Computed values

r2SCAN run on TiRu₂RhAl₂ (Cmmm), uniaxial strain ε = +1.2% along [010] finished: density of states within about 0.2 eV of the Fermi energy = 0.350 states/eV per atom, energy difference ΔE with respect to the unstrained lattice = 1.809 meV/atom, uniaxial stress (tension positive) = 3.534 GPa
LDA run on Ga₃NPAs (P3m1), external pressure of 15 GPa finished: density of states within about 0.2 eV of the Fermi energy = 0.083 states/eV per atom
HSE03 run on PtFe₂Ni (R3̄m) finished: density of states within about 0.2 eV of the Fermi energy = 0.734 states/eV per atom, spin polarisation of the electronic states near the Fermi level = -64.83 %, largest on-site spin moment = 3.447 μB
LDA run on VNb₂Pt (P4₂/mmc) finished: density of states within about 0.2 eV of the Fermi energy = 1.408 states/eV per atom, largest on-site spin moment = 0.000 μB
r2SCAN+D3(BJ)-ATM+SOC run on Au2CuSiTe4 (I-4) finished: density of states within about 0.2 eV of the Fermi energy = 0.516 states/eV per atom
r2SCAN run on TiNi₅ (Cmmm), uniaxial strain ε = -1% along [001] finished: density of states within about 0.2 eV of the Fermi energy = 1.032 states/eV per atom, energy difference ΔE with respect to the unstrained lattice = 0.525 meV/atom, uniaxial stress (tension positive) = -1.525 GPa
optB86b-vdW run on WPtRh (I4mm) finished: density of states within about 0.2 eV of the Fermi energy = 0.749 states/eV per atom, ⟨v_F⟩ = 5.058 10⁵ m/s, Drude plasma energy ħω_p averaged over directions = 6.493 eV, ħω_p,ab = 7.527 eV, (ρλ)_avg over directions = 6.954 10⁻¹⁶ Ω m², in-plane ρλ product = 5.314 10⁻¹⁶ Ω m²
HSE12s run on Y3PtAl3Sn2 (P-62m) finished: density of states within about 0.2 eV of the Fermi energy = 0.412 states/eV per atom
BEEF-vdW run on W4Ru (I4/mmm) finished: density of states within about 0.2 eV of the Fermi energy = 1.190 states/eV per atom
r2SCAN run on Sc₅SbBi₄ (Immm) finished: density of states within about 0.2 eV of the Fermi energy = 0.157 states/eV per atom
r2SCAN run on CoNiAl₂ (Pmc2₁) finished: density of states within about 0.2 eV of the Fermi energy = 0.637 states/eV per atom
r2SCAN run on Ga₄AlN₂P₃ (R3m) finished: density of states within about 0.2 eV of the Fermi energy = 0.043 states/eV per atom
rev-vdW-DF2 run on Mo3Co3Al2 (R32), at 12 GPa finished: density of states within about 0.2 eV of the Fermi energy = 0.844 states/eV per atom
HSE06 run on rock-salt NbC (Fm3̄m), strained +5.4% in shear between [110] and [001] finished: density of states within about 0.2 eV of the Fermi energy = 0.289 states/eV per atom, ⟨v_F⟩ = 9.985 10⁵ m/s, energy difference ΔE with respect to the unstrained lattice = 20.12 meV/atom, shear stress = 10.22 GPa
r2SCAN+D3(BJ) run on VSb₂ (I4/mcm), -2% isotropic strain within the (110) plane finished: density of states within about 0.2 eV of the Fermi energy = 0.660 states/eV per atom, energy difference ΔE with respect to the unstrained lattice = 12.83 meV/atom, direction-averaged in-plane stress σ_ip (positive for tension) = -5.463 GPa
PBEsol run on V₄GaSn (P4/mmm) finished: density of states within about 0.2 eV of the Fermi energy = 0.670 states/eV per atom, G_H = 88.58 GPa, isotropic Young's modulus in the Voigt–Reuss–Hill (VRH) scheme = 225.6 GPa, stiffness matrix element C11 = 254.7 GPa, stiffness matrix element C12 = 142.6 GPa, stiffness matrix element C13 = 109.5 GPa